Relaxed structures from a DFT study of the step O-SiMe3* + AlMe3 → O-AlMe2* + SiMe4 (earlier: SiMe3(NMe2) binds at O-H and loses NMe2 as HNMe2) on hydroxylated α-Al2O3(0001), with 15.3 bridging OH per nm²

They can include metastable forms, forms that only their symmetry keeps from distorting, and reference structures, such as a clean host or a free molecule. Many lattices were held, and may come from another functional. Learned potentials proposed many of the starting structures, and made any amorphous part.

A slab (50 Al, 2 C, 26 H and 84 O atoms), relaxed in r2SCAN+rVV10 with the first 35 atoms held:
162
Lattice="12.5758 0 0 -6.2879 10.891 0 0 0 20" pbc="T T F"
Al 0.001 0 4.75
Al 8.085 1.556 4.75
Al 3.594 3.112 4.75
Al -0.897 4.668 4.75
Al 7.187 6.224 4.75
Al 2.696 7.78 4.75
Al -1.796 9.335 4.75
O 11.002 0.59 4.887
O 1.299 1.069 4.887
O 3.871 1.453 4.887
O 6.511 2.146 4.887
O 9.383 2.625 4.887
O -0.621 3.009 4.887
O 2.019 3.702 4.887
O 4.892 4.181 4.887
O 7.464 4.565 4.887
O -2.472 5.258 4.887
O 0.401 5.737 4.887
O 2.972 6.121 4.887
O 5.612 6.814 4.887
O -4.091 7.293 4.887
O -1.519 7.677 4.887
O 1.121 8.369 4.887
O 3.994 8.848 4.887
O 6.565 9.233 4.887
O -3.37 9.925 4.887
O -0.498 10.404 4.887
O 2.074 10.788 4.887
Al 5.39 1.038 5.752
Al 0.899 2.594 5.752
Al 8.984 4.149 5.752
Al 4.492 5.705 5.752
Al 0.001 7.261 5.752
Al -4.49 8.817 5.752
Al 3.594 10.373 5.752
Al 2.695 0.519 6.032
Al 10.78 2.073 6.029
Al 6.29 3.63 6.029
Al 1.798 5.189 6.03
Al -2.695 6.743 6.027
Al 5.39 8.299 6.03
Al 0.9 9.854 6.029
O 4.275 0.069 7.033
O 6.787 0.557 7.027
O 9.599 0.931 7.027
O -0.212 1.622 7.027
O 2.298 2.122 7.038
O 5.109 2.491 7.035
O 7.868 3.175 7.03
O 10.377 3.669 7.02
O 0.621 4.046 7.033
O 3.38 4.729 7.034
O 5.889 5.221 7.03
O 8.698 5.598 7.026
O -1.119 6.291 7.02
O 1.399 6.784 7.027
O 4.208 7.152 7.028
O 6.972 7.847 7.027
O -3.093 8.34 7.025
O -0.284 8.713 7.029
O 2.476 9.4 7.028
O 4.993 9.893 7.024
O -4.772 10.27 7.028
Al 0.002 0 7.899
Al 8.088 1.549 7.9
Al 3.601 3.111 7.907
Al -0.907 4.666 7.886
Al 7.189 6.223 7.897
Al 2.698 7.782 7.911
Al -1.799 9.335 7.903
Al -0.01 7.274 8.347
Al 5.391 1.032 8.362
Al 0.899 2.597 8.364
Al 8.975 4.144 8.357
Al 4.495 5.706 8.357
Al -4.491 8.817 8.358
Al 3.592 10.366 8.36
O 8.361 0.114 9.21
O 11.191 0.475 9.209
O 1.119 0.971 9.219
O 3.867 1.679 9.215
O 6.699 2.028 9.212
O 9.195 2.514 9.211
O -0.635 3.229 9.188
O 4.698 4.083 9.248
O 7.46 4.785 9.212
O -2.296 5.141 9.208
O 0.187 5.64 9.184
O 2.97 6.32 9.206
O 5.808 6.7 9.199
O 8.303 7.185 9.209
O -1.525 7.899 9.206
O 1.306 8.236 9.223
O 3.8 8.735 9.201
O 6.568 9.461 9.204
O -3.183 9.811 9.216
O -0.679 10.293 9.217
O 2.221 3.613 9.251
Al 2.699 0.509 10.141
Al 10.78 2.065 10.131
Al 6.305 3.618 10.13
Al 1.735 5.23 10.071
Al -2.691 6.736 10.135
Al 5.39 8.305 10.119
Al 0.913 9.836 10.138
Al -0.931 4.672 10.449
Al 12.557 0.021 10.472
Al 8.066 1.564 10.472
Al 3.58 3.11 10.486
Al 7.166 6.25 10.462
Al 2.662 7.749 10.509
Al -1.808 9.346 10.472
O 0.638 4.184 11.232
O 9.609 1.095 11.307
O 5.137 2.63 11.299
O -2.044 3.549 11.349
O 8.702 5.764 11.311
O 4.262 7.333 11.252
O -0.264 8.854 11.307
O 5.137 9.786 11.342
O -4.763 10.437 11.312
O 6.946 0.428 11.359
H 4.835 0.586 11.392
O -0.422 1.545 11.366
O 2.458 1.999 11.376
H 0.326 2.168 11.383
O 7.664 3.093 11.372
H 8.423 3.702 11.397
H 4.204 5.103 11.449
O 6.03 5.111 11.354
O -1.311 6.191 11.361
O 1.684 6.544 11.429
H -0.554 6.803 11.4
O 6.771 7.77 11.361
O -2.934 8.213 11.356
H 7.527 8.381 11.392
O 2.273 9.296 11.376
H 3.046 9.888 11.398
O -2.213 10.869 11.374
O 3.346 4.623 11.582
H 7.342 0.137 12.185
H 9.792 1.322 12.219
H 2.842 1.7 12.205
H 5.338 2.81 12.217
H -1.666 3.275 12.189
H 0.696 4.375 12.179
H 6.416 4.832 12.19
H 8.866 6.021 12.219
H 4.444 7.482 12.181
H -2.547 7.933 12.19
H -0.078 9.075 12.22
H 5.488 9.484 12.184
H -4.603 10.67 12.226
Al 2.435 5.723 12.818
H 4.767 6.496 13.813
H 1.245 3.6 13.939
H 0.117 4.957 13.917
C 1.182 4.695 14.001
C 3.702 6.679 14.015
H 3.555 7.769 13.993
H 1.46 4.949 15.031
H 3.54 6.381 15.057

A slab (50 Al, 2 C, 26 H and 84 O atoms), relaxed in rev-vdW-DF2 with the first 35 atoms held:
162
Lattice="12.5758 0 0 -6.2879 10.891 0 0 0 20" pbc="T T F"
Al 0.001 0 4.75
Al 8.085 1.556 4.75
Al 3.594 3.112 4.75
Al -0.897 4.668 4.75
Al 7.187 6.224 4.75
Al 2.696 7.78 4.75
Al -1.796 9.335 4.75
O 11.002 0.59 4.887
O 1.299 1.069 4.887
O 3.871 1.453 4.887
O 6.511 2.146 4.887
O 9.383 2.625 4.887
O -0.621 3.009 4.887
O 2.019 3.702 4.887
O 4.892 4.181 4.887
O 7.464 4.565 4.887
O -2.472 5.258 4.887
O 0.401 5.737 4.887
O 2.972 6.121 4.887
O 5.612 6.814 4.887
O -4.091 7.293 4.887
O -1.519 7.677 4.887
O 1.121 8.369 4.887
O 3.994 8.848 4.887
O 6.565 9.233 4.887
O -3.37 9.925 4.887
O -0.498 10.404 4.887
O 2.074 10.788 4.887
Al 5.39 1.038 5.752
Al 0.899 2.594 5.752
Al 8.984 4.149 5.752
Al 4.492 5.705 5.752
Al 0.001 7.261 5.752
Al -4.49 8.817 5.752
Al 3.594 10.373 5.752
Al -2.695 6.743 6.048
Al 2.695 0.519 6.054
Al 10.78 2.073 6.051
Al 6.29 3.63 6.051
Al 1.798 5.189 6.052
Al 5.39 8.299 6.053
Al 0.9 9.854 6.051
O 6.787 0.555 7.048
O 9.601 0.932 7.048
O -0.214 1.623 7.049
O 10.377 3.667 7.042
O 8.7 5.6 7.047
O -1.121 6.291 7.042
O 1.4 6.781 7.048
O 4.21 7.153 7.05
O 6.97 7.847 7.048
O -3.093 8.338 7.047
O 2.475 9.401 7.049
O 4.993 9.891 7.046
O -4.77 10.271 7.05
O 4.273 0.07 7.055
O 2.298 2.119 7.06
O 5.11 2.492 7.057
O 7.866 3.176 7.052
O 0.623 4.046 7.054
O 3.378 4.73 7.056
O 5.889 5.219 7.052
O -0.282 8.714 7.05
Al 0.002 0 7.931
Al 8.088 1.549 7.932
Al 3.6 3.111 7.938
Al -0.906 4.665 7.917
Al 7.189 6.224 7.929
Al 2.698 7.781 7.944
Al -1.798 9.335 7.934
Al 5.39 1.032 8.393
Al 0.898 2.597 8.396
Al 8.975 4.144 8.389
Al 4.495 5.706 8.389
Al -0.009 7.272 8.379
Al -4.491 8.817 8.39
Al 3.593 10.366 8.392
O -0.636 3.228 9.232
O 0.191 5.638 9.227
O 5.808 6.703 9.243
O -1.526 7.898 9.25
O 3.802 8.735 9.246
O 6.566 9.46 9.249
O 8.36 0.114 9.254
O 11.19 0.477 9.253
O 1.121 0.97 9.263
O 3.865 1.678 9.259
O 6.698 2.029 9.256
O 9.197 2.514 9.256
O 2.219 3.613 9.293
O 4.699 4.083 9.293
O 7.459 4.785 9.256
O -2.296 5.143 9.251
O 2.97 6.32 9.252
O 8.306 7.185 9.253
O 1.306 8.238 9.266
O -3.183 9.813 9.26
O -0.677 10.292 9.26
Al 1.739 5.228 10.131
Al 2.7 0.509 10.195
Al 10.78 2.066 10.185
Al 6.304 3.618 10.183
Al -2.689 6.736 10.189
Al 5.39 8.305 10.174
Al 0.915 9.836 10.19
Al 12.556 0.022 10.532
Al 8.065 1.564 10.532
Al 3.576 3.112 10.546
Al -0.93 4.673 10.508
Al 7.166 6.252 10.521
Al -1.807 9.346 10.532
Al 2.661 7.751 10.57
O 0.643 4.166 11.299
O 4.266 7.317 11.32
O 6.932 0.428 11.428
O 9.612 1.079 11.374
O -0.415 1.553 11.437
O 2.445 1.999 11.447
H 0.342 2.184 11.45
O 5.139 2.615 11.364
O 7.669 3.101 11.442
O 10.518 3.552 11.418
O 6.017 5.113 11.424
O 8.706 5.747 11.378
O -1.302 6.199 11.432
O 6.777 7.778 11.433
O -2.946 8.214 11.426
O -0.258 8.835 11.373
O 2.28 9.306 11.447
O 5.124 9.788 11.413
O -4.76 10.42 11.379
O -2.205 10.875 11.444
H 4.853 0.599 11.461
H 8.439 3.717 11.467
H 4.223 5.116 11.519
O 1.667 6.55 11.497
H -0.535 6.817 11.466
H 7.544 8.396 11.461
H 3.064 9.903 11.467
O 3.35 4.632 11.65
H 7.343 0.129 12.257
H 9.794 1.319 12.294
H 2.846 1.692 12.277
H 5.341 2.809 12.291
H -1.667 3.27 12.263
H 0.705 4.372 12.254
H 6.416 4.825 12.263
H 8.87 6.017 12.293
H 4.445 7.486 12.257
H -2.545 7.926 12.263
H -0.072 9.071 12.294
H 5.491 9.48 12.258
H -4.6 10.667 12.301
Al 2.427 5.734 12.906
H 4.763 6.519 13.918
H 1.242 3.587 14.03
H 0.093 4.947 14
C 1.167 4.689 14.087
C 3.689 6.707 14.111
H 3.539 7.805 14.081
H 1.446 4.954 15.122
H 3.516 6.412 15.161

A slab (50 Al, 2 C, 26 H and 84 O atoms), relaxed in PBEsol with the first 35 atoms held:
162
Lattice="12.5758 0 0 -6.2879 10.891 0 0 0 20" pbc="T T F"
Al 0.001 0 4.75
Al 8.085 1.556 4.75
Al 3.594 3.112 4.75
Al -0.897 4.668 4.75
Al 7.187 6.224 4.75
Al 2.696 7.78 4.75
Al -1.796 9.335 4.75
O 11.002 0.59 4.887
O 1.299 1.069 4.887
O 3.871 1.453 4.887
O 6.511 2.146 4.887
O 9.383 2.625 4.887
O -0.621 3.009 4.887
O 2.019 3.702 4.887
O 4.892 4.181 4.887
O 7.464 4.565 4.887
O -2.472 5.258 4.887
O 0.401 5.737 4.887
O 2.972 6.121 4.887
O 5.612 6.814 4.887
O -4.091 7.293 4.887
O -1.519 7.677 4.887
O 1.121 8.369 4.887
O 3.994 8.848 4.887
O 6.565 9.233 4.887
O -3.37 9.925 4.887
O -0.498 10.404 4.887
O 2.074 10.788 4.887
Al 5.39 1.038 5.752
Al 0.899 2.594 5.752
Al 8.984 4.149 5.752
Al 4.492 5.705 5.752
Al 0.001 7.261 5.752
Al -4.49 8.817 5.752
Al 3.594 10.373 5.752
Al 2.695 0.519 6.046
Al 10.78 2.073 6.043
Al 6.29 3.63 6.043
Al 1.798 5.189 6.044
Al -2.695 6.743 6.04
Al 5.39 8.299 6.044
Al 0.9 9.854 6.042
O 4.274 0.07 7.044
O 6.786 0.555 7.038
O 9.602 0.931 7.038
O -0.214 1.624 7.039
O 2.297 2.119 7.049
O 5.111 2.49 7.046
O 7.866 3.177 7.042
O 10.377 3.667 7.033
O 0.623 4.046 7.045
O 3.378 4.731 7.045
O 5.888 5.219 7.042
O 8.7 5.599 7.038
O -1.12 6.292 7.034
O 1.398 6.781 7.038
O 4.21 7.152 7.04
O 6.97 7.848 7.038
O -3.094 8.337 7.037
O -0.282 8.713 7.039
O 2.475 9.402 7.04
O 4.992 9.891 7.037
O -4.77 10.27 7.04
Al 0.002 0.001 7.917
Al 8.089 1.549 7.916
Al 3.601 3.111 7.922
Al -0.906 4.665 7.905
Al 7.188 6.224 7.913
Al 2.698 7.781 7.928
Al -1.798 9.334 7.918
Al 5.39 1.031 8.375
Al 0.899 2.598 8.381
Al 8.976 4.145 8.373
Al 4.493 5.707 8.374
Al -0.009 7.271 8.364
Al -4.493 8.817 8.374
Al 3.593 10.365 8.376
O 8.361 0.116 9.231
O 11.19 0.477 9.233
O 1.119 0.97 9.241
O 3.866 1.678 9.235
O 6.7 2.027 9.233
O 9.194 2.515 9.235
O -0.634 3.23 9.214
O 7.459 4.787 9.234
O -2.295 5.14 9.234
O 0.189 5.638 9.211
O 2.969 6.322 9.229
O 5.806 6.702 9.225
O 8.303 7.184 9.232
O -1.525 7.899 9.228
O 1.307 8.238 9.244
O 3.8 8.734 9.227
O 6.567 9.463 9.228
O -3.183 9.81 9.24
O -0.679 10.292 9.238
O 2.221 3.611 9.276
O 4.698 4.081 9.269
Al 6.303 3.617 10.149
Al 1.742 5.228 10.108
Al 2.699 0.508 10.164
Al 10.779 2.068 10.157
Al -2.692 6.735 10.16
Al 5.39 8.308 10.151
Al 0.913 9.837 10.16
Al 12.556 0.025 10.506
Al 8.064 1.566 10.505
Al 3.578 3.108 10.519
Al -0.927 4.674 10.489
Al 7.162 6.254 10.495
Al 2.662 7.754 10.541
Al -1.81 9.345 10.504
O 9.61 1.082 11.344
O 5.143 2.608 11.327
O 0.646 4.17 11.281
O 8.7 5.746 11.349
O 4.263 7.323 11.293
O -0.261 8.837 11.342
O -4.76 10.419 11.347
O 6.941 0.423 11.402
H 4.855 0.602 11.414
O -0.417 1.558 11.405
O 2.456 1.989 11.42
H 0.338 2.196 11.406
O 7.665 3.106 11.409
O 10.525 3.547 11.394
H 8.437 3.724 11.425
O 6.015 5.107 11.394
O -1.308 6.204 11.402
H -0.542 6.828 11.421
O 6.776 7.781 11.402
O -2.94 8.208 11.4
H 7.545 8.401 11.42
O 2.277 9.31 11.414
O 5.129 9.787 11.385
H 3.066 9.905 11.423
O -2.206 10.877 11.411
H 4.254 5.095 11.489
O 1.671 6.549 11.463
O 3.364 4.629 11.615
H 7.402 0.09 12.193
H 2.906 1.648 12.213
H 5.353 2.815 12.249
H -1.617 3.233 12.206
H 0.727 4.395 12.237
H 6.45 4.785 12.203
H 4.421 7.469 12.24
H -2.493 7.889 12.203
H 5.528 9.446 12.204
H 9.794 1.351 12.255
H 8.864 6.049 12.253
H -0.074 9.105 12.253
H -4.599 10.696 12.261
Al 2.449 5.734 12.854
H 4.775 6.545 13.875
H 1.254 3.6 13.995
C 1.187 4.704 14.035
H 0.115 4.972 13.959
H 3.526 7.809 14.04
C 3.696 6.714 14.059
H 1.482 4.983 15.064
H 3.521 6.406 15.106
